When a surface Ru atom (bonded to H, 6 Al and 4 Ru; level with the adsorbate-free surface's top heavy atom; one of 2 alike) beside reacted HBr (split into Br (on Al and Ru) and H (on Ru)) on clean RuAl(110) surface (coverage 1.00 per nm²) is calculated with r2SCAN ΔSCF on r2SCAN+rVV10 geometries (remark: its lab check passed, but had no case like this; other products may be lower), the core-level Ru 3d5/2 binding-energy shift (relative to the substrate's own line) is -0.05 eV, the initial-state part of the Ru 3d5/2 shift (relative to the substrate's own line) is 0.06 eV and the final-state (screening) part of the Ru 3d5/2 shift (relative to the substrate's own line) is -0.11 eV.